First-principles data

Crystal  Space group  Method  Volume [Å³ per atom]
rhombohedral ordered Cd$_{0.4}$Hg$_{0.6}$Se$_{0.6}$Te$_{0.4}$  R3m, #160  GGA-PBEsol  31.0